Compound & Space group & Method & Result \\
\hline
C$_{9}$H$_{9}$ClN$_{4}$O & P-1 & r²SCAN+rVV10 & 2p orbital population per C atom (occupied states) 2.7; mean energy of the filled carbon 2p states measured from the valence band edge -5.27 eV; 1s orbital population per H atom (occupied states) 0.6; mean energy of the filled hydrogen 1s states measured from the valence band edge -6.05 eV; 2p orbital population per O atom (occupied states) 4.7; mean energy of the filled oxygen 2p states measured from the valence band edge -3.72 eV \\
MgSr$_{2}$Ba$_{6}$ & C2/m & r2SCAN & 5p orbital population per Ba atom (occupied states) 6.0; occupied Ba 5p band centre relative to E$_{F}$ -14.73 eV \\
UTlTeO$_{6}$ & Imma & r2SCAN & 5f orbital population per U atom (occupied states) 2.6; mean energy of the filled uranium 5f states measured from the valence band edge -2.07 eV; 5s orbital population per Te atom (occupied states) 0.6; mean energy of the filled tellurium 5s states measured from the valence band edge -11.03 eV; 5p orbital population per Te atom (occupied states) 1.2; mean energy of the filled tellurium 5p states measured from the valence band edge -7.11 eV \\
PuU$_{2}$Na$_{2}$Se$_{6}$ & C2/m & r²SCAN+rVV10 & 4p orbital population per Se atom (occupied states) 4.6; mean energy of the filled selenium 4p states measured from the valence band edge -3.04 eV \\
SnMg$_{3}$Rb$_{2}$As$_{4}$ & Cm & r²SCAN+rVV10 & 4p orbital population per Rb atom (occupied states) 6.0; occupied Rb 4p band centre relative to E$_{F}$ -11.53 eV; 5s orbital population per Sn atom (occupied states) 1.3; occupied Sn 5s band centre relative to E$_{F}$ -7.98 eV; 5p orbital population per Sn atom (occupied states) 2.3; 4s orbital population per As atom (occupied states) 1.7 \\
LaTlK$_{2}$F$_{8}$ & P2/m & r2SCAN & 5d orbital population per La atom (occupied states) 0.9; mean energy of the filled lanthanum 5d states measured from the valence band edge -2.14 eV; 4f orbital population per La atom (occupied states) 0.2; mean energy of the filled lanthanum 4f states measured from the valence band edge -1.30 eV; 2p orbital population per F atom (occupied states) 5.6; mean energy of the filled fluorine 2p states measured from the valence band edge -1.26 eV \\
PbAgBrCl$_{2}$ & P2$_{1}$/m & r²SCAN+rVV10 & 4d orbital population per Ag atom (occupied states) 9.9; mean energy of the filled silver 4d states measured from the valence band edge -2.13 eV; 6s orbital population per Pb atom (occupied states) 2.0; mean energy of the filled lead 6s states measured from the valence band edge -6.38 eV; 6p orbital population per Pb atom (occupied states) 1.3; 4p orbital population per Br atom (occupied states) 5.5 \\
WFeLa$_{3}$O$_{6}$S$_{3}$ & P6$_{3}$/m & r2SCAN & 5d orbital population per W atom (occupied states) 3.0; mean energy of the filled tungsten 5d states measured from the valence band edge -5.48 eV; 2p orbital population per O atom (occupied states) 4.8; mean energy of the filled oxygen 2p states measured from the valence band edge -3.39 eV; 3p orbital population per S atom (occupied states) 4.7; mean energy of the filled sulfur 3p states measured from the valence band edge -2.29 eV \\
PuAgCs$_{2}$I$_{6}$ & C2/m & r²SCAN+U & 5p orbital population per Cs atom (occupied states) 6.0; mean energy of the filled cesium 5p states measured from the valence band edge -8.06 eV; 4d orbital population per Ag atom (occupied states) 9.9; mean energy of the filled silver 4d states measured from the valence band edge -2.77 eV; 6d orbital population per Pu atom (occupied states) 2.1; 5f orbital population per Pu atom (occupied states) 5.3 \\
Sc5Pd4Ge6 & Immm & r2SCAN & 3d orbital population per Sc atom (occupied states) 1.8; occupied Sc 3d band centre relative to E$_{F}$ -2.17 eV; 4d orbital population per Pd atom (occupied states) 9.3; occupied Pd 4d band centre relative to E$_{F}$ -3.73 eV; 4s orbital population per Ge atom (occupied states) 1.4; occupied Ge 4s band centre relative to E$_{F}$ -9.29 eV \\
Al$_{20}$Ti$_{2}$Yb & Fd-3m & r2SCAN & 3p orbital population per Al atom (occupied states) 2.1; occupied Al 3p band centre relative to E$_{F}$ -4.07 eV \\
Cr$_{3}$Y$_{2}$O$_{12}$ & Pba2 & r2SCAN & 4d orbital population per Y atom (occupied states) 1.0; mean energy of the filled yttrium 4d states measured from the valence band edge -3.13 eV; 3d orbital population per Cr atom (occupied states) 3.9; mean energy of the filled chromium 3d states measured from the valence band edge -3.86 eV; 2p orbital population per O atom (occupied states) 4.7; mean energy of the filled oxygen 2p states measured from the valence band edge -2.26 eV \\
AlCu$_{6}$Si & P4/mmm & r2SCAN & 3d orbital population per Cu atom (occupied states) 9.7; occupied Cu 3d band centre relative to E$_{F}$ -3.59 eV; 3p orbital population per Al atom (occupied states) 2.7; occupied Al 3p band centre relative to E$_{F}$ -4.19 eV; 3p orbital population per Si atom (occupied states) 3.4; occupied Si 3p band centre relative to E$_{F}$ -4.36 eV \\
InTl$_{2}$LiF$_{6}$ & Fm-3m & r2SCAN & 5p orbital population per In atom (occupied states) 0.6; mean energy of the filled indium 5p states measured from the valence band edge -4.01 eV; 2p orbital population per F atom (occupied states) 5.6; mean energy of the filled fluorine 2p states measured from the valence band edge -2.65 eV \\
Sn$_{3}$Pd$_{2}$RhSc$_{3}$ & P-62m & r2SCAN & 3d orbital population per Sc atom (occupied states) 1.8; occupied Sc 3d band centre relative to E$_{F}$ -2.20 eV; 4d orbital population per Rh atom (occupied states) 8.5; occupied Rh 4d band centre relative to E$_{F}$ -2.82 eV; 4d orbital population per Pd atom (occupied states) 9.3; occupied Pd 4d band centre relative to E$_{F}$ -3.65 eV \\
ZnNiCoSc & F-43m & r2SCAN & 3d orbital population per Zn atom (occupied states) 9.9; occupied Zn 3d band centre relative to E$_{F}$ -6.94 eV \\